{"formula": "Ag₂BaGeS₄ (001) surface", "sg": "I222", "case": "t_film = 11.9 Å", "xc": "DFT (LDA)", "remark": "doubtful: it includes the strain energy of another functional's geometry", "surface energy [J/m²]": 0.44}